Within vdW-DF-cx, rhombohedral tungsten disulphide is found to have a formation energy from the elements of -1.0 eV/atom. Experiment gives WS2 (P63/mmc) a formation enthalpy of -62 kcal/mol (298 K).